r2SCAN on HSE06 geometries gives a Fe atom occupying a Ga lattice site adjacent to a Mg atom occupying a Ga lattice site in gallium mononitride (GaN) (charge 0, spin 2, about Cs symmetry) a net spin on all the Fe atoms of 3.49 electrons, a net spin on all the Ga atoms of 0.14 electrons, a net spin on all the Mg atoms of 0.00 electrons and a net spin on all the N atoms of 0.36 electrons.
r2SCAN ΔSCF on r2SCAN+rVV10 geometries predicts that a surface Al atom (bonded to H and 3 O; 0.6 Å above the adsorbate-free surface's top heavy atom) beside the adsorbed product of the step H2 → H* + H* (H2 dissociates at a bond to H) on bare α-Al2O3 (0001) substrate (coverage 0.73 per nm²) (remark: the product may have lower forms) has a core-level Al 2p3/2 binding-energy shift (relative to the substrate's own line) of -0.62 eV, an initial-state part of the Al 2p3/2 shift (relative to the substrate's own line) of -1.05 eV and a final-state (screening) part of the Al 2p3/2 shift (relative to the substrate's own line) of 0.43 eV.
r²SCAN gives an In atom (bonded to 6 O at 2.09 to 2.49 Å) in amorphous phase of In-Ga-Zn-O with 2:3:1 cation stoichiometry (defect-free, quenched sample 7) (remark: such values missed their lab check, which had only other elements; a learned potential made the glass) a quadrupole coupling C_Q of ¹¹⁵In of 241 MHz and a field-gradient asymmetry η of 0.79.
HSE06 on r2SCAN geometries predicts that an O atom (bonded to 1 Ga and 3 Zn at 1.82 to 2.11 Å) in Ga-Zn-O in the amorphous phase (Ga:Zn at. ratio 1:5) (defect-free, quenched sample 6) (remark: such values missed their lab check; a learned potential made the glass) has a quadrupole coupling C_Q of ¹⁷O of 2.63 MHz.
TASK on r2SCAN+rVV10 geometries predicts that an MFM capacitor at V = 0 (film: Pca21 Hf0.5Zr0.5O2 (001), both electrodes: W (110)) (8 cation planes thick, ordered alloy, bcc W strained to fit the film, abrupt single-domain model, polarization counted from cubic fluorite, with 1/2 H added for each outermost cation at its top interface, polarized away from the top interface) (remark: not checked against measurements) has an out-of-plane electric field in the film (negative if it opposes the polarization) of 1.6 MV/cm.
ωB97M-V/SMD//B3LYP-D4 gives hydrolysis of the In–P bond in the InP cluster model In(OH)2(H2O)-PH2 by H2O in aqueous solution (3 further explicit waters, in pure water, hydrolysis) (remark: this method missed its lab check; no saddle was found, so a constrained structure stands in for it; includes the metal's uptake of water; the metal may hold too few waters) an electronic energy of the second transition state relative to the separated reactants (In-P breaks) of -6.3 kJ/mol.
r²SCAN gives Hf0.5Zr0.5O2 with the monoclinic P21/c structure and 12.5% cationic substitution by Ti (clamped to the polar phase's (111) plane at +2% biaxial strain, in its own lowest orientation, one quasi-random Hf14Zr14Ti4O64 cell) (remark: not checked against measurements) a shortest edge of the pseudocubic cell of 4.932 Å, a middle edge of the pseudocubic cell of 5.124 Å and a longest edge of the pseudocubic cell of 5.291 Å.
DD-PBE0 on HSE06 geometries gives a Ni atom occupying a Zr lattice site in monoclinic zirconium(IV) oxide (charge -1, spin 1/2, about C1 symmetry, nucleus: O with 3 Zr at 2.13 to 2.39 Å and 1 Ni at 2.19 Å, 2.19 Å from the atom with the most spin) an isotropic ¹⁷O hyperfine coupling a of -7.77 MHz, an axial ¹⁷O hyperfine coupling b (A∥ = a + 2b) of 1.12 MHz, a quadrupole coupling eQVzz/h of ¹⁷O of -2.92 MHz and a net spin on the atom (in its Voronoi cell) of -0.011 electrons.